{"compound": "Fe₂ClI₅", "space_group": "Amm2", "method": "LDA", "calculated band gap Eg [eV]": 0.00}
{"compound": "RbTiPO₅", "space_group": "Pna2₁", "system": "at 5 GPa", "method": "GGA-PBEsol", "remark": "without LO-TO splitting", "ω_max(Γ) [cm-1]": 1120}
{"compound": "Ni₅GaP", "space_group": "P4/mmm", "system": "-1.6% biaxial strain in the (100) plane", "method": "LDA", "near-Fermi-level density of states (DOS, window half-width ≈ 0.2 eV) [states/eV per atom]": 0.173, "E(ε) − E(0) [meV/atom]": 6.355, "average in-plane stress (σxx + σyy)/2 (tensile > 0) [GPa]": -6.036}
{"compound": "GaAl₃N₂P₂", "space_group": "P3m1", "system": "-0.75% biaxial strain in the (11-20) plane", "method": "r²SCAN", "E(ε) − E(0) [meV/atom]": 1.337, "average in-plane stress (σxx + σyy)/2 (tensile > 0) [GPa]": -1.859}
{"compound": "PbAl₂ZrO₆", "space_group": "R32", "method": "r²SCAN", "mh* (harmonic average over directions) [mₑ]": 1.289}
{"compound": "IrPtNiGa", "space_group": "P4/nmm", "method": "GGA-PBEsol", "remark": "without LO-TO splitting", "ω_max(Γ) [cm-1]": 248}
{"compound": "Sc₃Hf₂N₄", "space_group": "R3̄m", "system": "+1% uniaxial strain along [0001]", "method": "r²SCAN", "a [Å]": 3.193, "cell parameter along the c axis [Å]": 39.77, "density [g cm⁻³]": 7.771, "mean nearest-neighbour (NN) spacing [Å]": 2.243, "shortest Sc–neighbor distance in the first coordination shell [Å]": 2.226, "longest Sc bond length in the first coordination shell [Å]": 2.265}
{"compound": "CdZn₃Se₄", "space_group": "P4̄m2", "method": "r²SCAN", "mean atomic volume [A^3/atom]": 24.0}
{"compound": "Al5GaPBi2Sb3", "space_group": "Cm", "method": "SG4", "calculated smallest direct gap [eV]": 0.159}
{"compound": "Zr₂SnS₆", "space_group": "P3̄m1", "system": "-3.6% biaxial strain in the (0001) plane", "method": "PET-MAD-S 1.6+D3(BJ) (machine-learned potential)", "mean atomic volume [A^3/atom]": 21.7}
{"compound": "Tl₂Ag₂SeS", "space_group": "Ima2", "method": "MACE-MPA-0 (machine-learned potential)", "mean atomic volume [A^3/atom]": 25.5}
{"compound": "NbIr", "space_group": "P4/mmm", "method": "PET-OMat-S (machine-learned potential)", "elastic stiffness c44 [GPa]": 116.4, "polycrystalline Poisson's ratio ν (Hill average)": 0.331, "polycrystalline longitudinal elastic wave velocity vl [km s⁻¹]": 5.045, "polycrystalline transverse sound velocity [km s⁻¹]": 2.538, "Debye characteristic temperature from elastic data [K]": 335.0}
{"compound": "Fe₂PtNiSi₄", "space_group": "Amm2", "method": "r²SCAN", "near-Fermi-level density of states (DOS, window half-width ≈ 0.2 eV) [states/eV per atom]": 0.437, "degree of spin polarisation around EF [%]": -63.32, "maximum atom-resolved spin moment [μ_B]": 1.658}
{"compound": "Pd8Al", "space_group": "I4/mmm", "system": "at 3 GPa", "method": "mBEEF", "mean atomic volume [A^3/atom]": 14.3}
{"compound": "FeCoSi", "space_group": "P6₃/mmc", "system": "on the lattice of FeCoGa", "method": "LDA (VWN)", "net spin moment [μ_B/atom]": 0.77}
{"compound": "InGa₅P₂Sb₄", "space_group": "P3m1", "system": "-0.75% biaxial strain in the (0001) plane", "method": "SOGGA", "mean atomic volume [A^3/atom]": 25.9}
{"compound": "Mg₂Be₄Se₃Te₃", "space_group": "P3m1", "method": "PET-OMat-S (machine-learned potential)", "elastic stiffness c44 [GPa]": 19.28, "polycrystalline Poisson's ratio ν (Hill average)": 0.285, "polycrystalline longitudinal elastic wave velocity vl [km s⁻¹]": 4.527, "polycrystalline transverse sound velocity [km s⁻¹]": 2.483, "Debye characteristic temperature from elastic data [K]": 288.5}
{"compound": "CsRbSn₂O₃", "space_group": "R3̄m", "system": "+1.2% shear strain between [1-100] and [0001]", "method": "r2SCAN-L", "mh* (harmonic average over directions) [mₑ]": 0.278, "E(ε) − E(0) [meV/atom]": 0.254, "τ_shear [GPa]": 0.179}
{"compound": "Cd₃STe₂", "space_group": "P3m1", "method": "GGA-PBEsol", "mean atomic volume [A^3/atom]": 30.9}
{"compound": "C₁₄H₈Se₂", "space_group": "Pbca", "method": "LDA", "mh* (harmonic average over directions) [mₑ]": 1.812}
{"compound": "Mg₃AsCl₃", "space_group": "Pm", "method": "DD-RSH-CAM", "calculated smallest direct gap [eV]": 3.531}
{"compound": "PdNi", "space_group": "Cmcm", "system": "spins alternating (100) planes", "method": "r²SCAN", "near-Fermi-level density of states (DOS, window half-width ≈ 0.4 eV) [states/eV per atom]": 1.471, "maximum atom-resolved spin moment [μ_B]": 0.861, "energy with respect to the ferromagnetically initialized state [meV per Ni atom]": 41.24}
{"compound": "MgZnHg4Te6", "space_group": "Cm", "method": "GGA-PBEsol", "formation energy [eV atom⁻¹]": -0.29}
{"compound": "Co₃Ni₂Cu₂", "space_group": "R3m", "method": "EAM (force field)", "Voigt–Reuss–Hill shear modulus [GPa]": 66.35, "Young's modulus E in the Hill approximation [GPa]": 174.1, "elastic stiffness c11 [GPa]": 274.4, "elastic stiffness c12 [GPa]": 111.9, "elastic stiffness c13 [GPa]": 84.63, "elastic stiffness c33 [GPa]": 281.2}